DFT results

When Ca4MgZn (space group F-43m) is calculated with r²SCAN, the states at the Fermi level is 0.81 per eV per atom.

When Cu1 In1 Ni1 Zr1 (space group F-43m) is calculated with r²SCAN, the states at the Fermi level is 0.38 per eV per atom.